Computed values

O<sub>7</sub>Tl<sub>4</sub>V<sub>2</sub> (10-10) surface in P-3m1, 10.5 Å thick layer / GGA-PBE / avg. NN distance r<sub>NN</sub>: 1.986 Å / slab thickness d between the centres of the outermost atoms: 8.530 Å / shortest interatomic distance d<sub>min</sub>: 1.638 Å
GeN<sub>2</sub>OSi (010) surface in Cc, 11.2 Å thick layer / LDA / avg. NN distance r<sub>NN</sub>: 1.686 Å / slab thickness d between the centres of the outermost atoms: 9.923 Å / shortest interatomic distance d<sub>min</sub>: 1.613 Å
delta′-NNb (10-10) surface in P6<sub>3</sub>/mmc, 7.7 Å thick layer / GGA-PBEsol / avg. NN distance r<sub>NN</sub>: 2.137 Å / slab thickness d between the centres of the outermost atoms: 6.402 Å / shortest interatomic distance d<sub>min</sub>: 2.109 Å
TiTaSi4 in F222, (110) surface, 8.3 Å film / GGA-PBEsol / avg. NN distance r<sub>NN</sub>: 2.508 Å / slab thickness d between the centres of the outermost atoms: 7.223 Å / shortest interatomic distance d<sub>min</sub>: 2.475 Å
Hg<sub>2</sub>S<sub>2</sub>TeZn (100) surface in Imm2, 6.4 Å thick layer / r²SCAN / avg. NN distance r<sub>NN</sub>: 2.430 Å / slab thickness d between the centres of the outermost atoms: 4.683 Å / shortest interatomic distance d<sub>min</sub>: 2.247 Å
MoNbW (010) surface in Fmm2, 4.5 Å thick layer / GGA-PBEsol / avg. NN distance r<sub>NN</sub>: 2.600 Å / slab thickness d between the centres of the outermost atoms: 2.327 Å / shortest interatomic distance d<sub>min</sub>: 2.533 Å
AlSb (110) surface, 11.0 Å thick layer / r²SCAN / avg. NN distance r<sub>NN</sub>: 2.660 Å / slab thickness d between the centres of the outermost atoms: 9.241 Å / shortest interatomic distance d<sub>min</sub>: 2.639 Å
Ge2SSe in Pmc21, sheet, 3 layers / rev-vdW-DF2 / avg. NN distance r<sub>NN</sub>: 2.485 Å / distance between the outermost atomic planes: 13.40 Å / mean interlayer distance: 5.388 Å